First-principles data

the aqueous conversion of [Ni(NH3)2(OH)(H2O)3]⁺ (octahedral, triplet) to [Ni(NH3)2(OH)(H2O)]⁺ (square planar, singlet), balanced by liquid water
functional: LC-ωPBE-D3(BJ)/SMD//B3LYP-D4 with no outer waters
remark: not checked against measurements
ΔG⦵ at 25 °C: 18.6 kJ/mol

the aqueous conversion of [Cu(C5H7NO4)(H2O)]⁻ (distorted T-shaped, singlet, ligand bound by 1 amine N and 1 carboxyl O) to [Cu(C5H7NO4)(H2O)2]⁻ (T-shaped, singlet, ligand bound by 1 amine N), balanced by liquid water; ligand, in any protonation state: L-glutamate
functional: ωB97M-V/SMD//B3LYP-D4 with no outer waters
remark: not checked against measurements
ΔG⦵ at 25 °C: 12.2 kJ/mol

aqueous conversion of [Ba(C4H4O6)(H2O)7] (distorted bicapped square antiprismatic, singlet, ligand bound by 2 alcohol OH and 1 carboxyl O, protonated at coordinated alcohol O ×2) to [Ba(C4H4O6)(H2O)6] (capped square antiprismatic, singlet, ligand bound by 2 alcohol OH and 1 carboxyl O, protonated at coordinated alcohol O ×2), balanced by liquid water; ligand, in any protonation state: L-tartrate
functional: r²SCAN-D4/SMD//B3LYP-D4 with no outer waters
remark: not checked against measurements
ΔG⦵ at 25 °C: -7.5 kJ/mol

aqueous conversion of [Ta(NH2O)(OH)4(H2O)] (distorted pentagonal bipyramidal, singlet, ligand bound by 1 O on N and 1 amine N) to [Ta(NH2OH)(OH)5] (octahedral, singlet, ligand bound by 1 O on N, protonated at amine N), balanced by liquid water; ligand, in any protonation state: hydroxylamine
functional: PBE0-D3(BJ)/SMD//B3LYP-D4 with no outer waters
remark: not checked against measurements
ΔG⦵ at 25 °C: 11.6 kJ/mol

the aqueous conversion of [SiO2F2]²⁻ (tetrahedral, singlet) to [SiF2(OH)4]²⁻ (octahedral, singlet), balanced by liquid water
functional: ωB97M-V/SMD//B3LYP-D4 with 12 explicit outer waters and a learned potential's vibrations
remark: not checked against measurements; unsure by about 10 kJ/mol
ΔG⦵ at 25 °C: 32.0 kJ/mol

aqueous conversion of [Co(C2O4)(H2O)4] (octahedral, quartet, ligand bound by 2 carboxyl O) to [Co(C2O4)(H2O)3] (trigonal bipyramidal, quartet, ligand bound by 2 carboxyl O), balanced by liquid water; ligand, in any protonation state: oxalate
functional: ωB97M-V/SMD//B3LYP-D4 with no outer waters
remark: not checked against measurements
ΔG⦵ at 25 °C: 22.7 kJ/mol

aqueous conversion of [Ni(CHO2)(H2O)5]⁺ (octahedral, triplet, ligand bound by 1 carboxyl O) to [Ni(CHO2)(H2O)4]⁺ (octahedral, triplet, ligand bound by 2 carboxyl O), balanced by liquid water; ligand, in any protonation state: formate
functional: PBE0-D3(BJ)/SMD//B3LYP-D4 with no outer waters
remark: not checked against measurements
ΔG⦵ at 25 °C: 12.1 kJ/mol

aqueous conversion of [Mg(C2O4)(H2O)4] (octahedral, singlet, ligand bound by 2 carboxyl O) to [Mg(C2O4)(H2O)3] (trigonal bipyramidal, singlet, ligand bound by 2 carboxyl O), balanced by liquid water; ligand, in any protonation state: oxalate
functional: r²SCAN-D4/SMD//B3LYP-D4 with no outer waters
remark: not checked against measurements
ΔG⦵ at 25 °C: 14.9 kJ/mol